Compound, Symmetry, System, Theory, Remark, Formation energy [eV]
tetragonal TaAsO5, P4/nmm, "Ta_i (q = 0) center, 28 atoms per supercell, pure elements as reference", DFT (PBEsol), doubtful: it includes the strain energy of another functional's geometry, -1.12
monoclinic ordered WGe0.75Si1.25, Pm, "Si_W (q = 0) center (site 1 of 4), 24 atoms per supercell, pure elements as reference", DFT (PBE), doubtful: it includes the strain energy of another functional's geometry, 4.27
hexagonal ordered W0.5Mo0.5Te2, P-6m2, "Te_i (q = 0) center, 24 atoms per supercell, pure elements as reference", rev-vdW-DF2, -, 4.05
Ti5SiN8, I-4, "neutral N interstitial, 28-atom cell, from the pure elements", revTPSS, doubtful: it includes the strain energy of another functional's geometry, 1.90